Calculated properties

HSE06 gives Lu (P6₃/mmc) (+3% biaxial strain in the (11-20) plane) a lowest optical phonon frequency at Γ (imaginary shown as negative) of 57.89 cm⁻¹.
PET-MAD-S 1.6 (machine-learned potential) predicts that ScPdSi (scandium palladium silicide) (P6₃/mmc) has a lowest optical phonon frequency at Γ (imaginary shown as negative) of -92.36 cm⁻¹.
PBEsol gives Hf₃ZrCN₃ (Pm3̄m) (-0.8% biaxial strain in the (110) plane) a lowest optical phonon frequency at Γ (imaginary shown as negative) of 153.1 cm⁻¹.
PBEsol predicts that LaZrCo₂Ge₂ (lanthanum zirconium cobalt germanide) (P3̄m1) has a lowest optical phonon frequency at Γ (imaginary shown as negative) of 100.5 cm⁻¹.
HSE06 gives PdAl₂ intermetallic (Fm3̄m) (+2.25% shear strain between [110] and [001]) a lowest optical phonon frequency at Γ (imaginary shown as negative) of 231.9 cm⁻¹.
r2SCAN gives MgCd₄S₂Se₃ (R3m) (-1.5% uniaxial strain along [0001]) a lowest optical phonon frequency at Γ (imaginary shown as negative) of 25.38 cm⁻¹, a direction-averaged optical dielectric constant of 5.653 and a long-wavelength index of refraction (isotropic average) of 2.378.
r2SCAN gives Na₂MnSnSTe₃ (Cm) a lowest optical phonon frequency at Γ (imaginary shown as negative) of 50.49 cm⁻¹.
PET-OMat-S (machine-learned potential) gives HfPdAgCd intermetallic (F4̄3m) a lowest optical phonon frequency at Γ (imaginary shown as negative) of 87.79 cm⁻¹.
r2SCAN predicts that Mg₂CdCuS₄ (magnesium cadmium copper sulfide) (R3m) has a lowest optical phonon frequency at Γ (imaginary shown as negative) of -69.45 cm⁻¹.
MACE-MPA-0 (machine-learned potential) gives SrGdAu₂Ga₂ intermetallic (P3̄m1) a lowest optical phonon frequency at Γ (imaginary shown as negative) of 57.05 cm⁻¹.
rVV10 gives BFCl₂ (Cmcm) a lowest optical phonon frequency at Γ (imaginary shown as negative) of 32.11 cm⁻¹.
PET-OMAD-S+D3(BJ) (machine-learned potential) predicts that BiSeCl (P63mc) has a lowest optical phonon frequency at Γ (imaginary shown as negative) of 25.42 cm⁻¹.
SevenNet-l3i5 (machine-learned potential) gives KBSiS₄ (I4̄) a lowest optical phonon frequency at Γ (imaginary shown as negative) of 62.77 cm⁻¹.
r2SCAN+D3(BJ) gives Li2NaTaS4 (P-42m) a lowest optical phonon frequency at Γ (imaginary shown as negative) of 59.18 cm⁻¹, a direction-averaged optical dielectric constant of 2.705, a long-wavelength index of refraction (isotropic average) of 1.645 and a birefringence (ne − no) of -0.094.
HSE06 predicts that BaPdPbSi₂ (barium palladium lead silicide) (I4mm) (on the lattice of BaPdGeSi2) has a lowest optical phonon frequency at Γ (imaginary shown as negative) of 61.39 cm⁻¹.
EAM (force field) gives ZrNiAuAl intermetallic (P3̄m1) a lowest optical phonon frequency at Γ (imaginary shown as negative) of 65.27 cm⁻¹.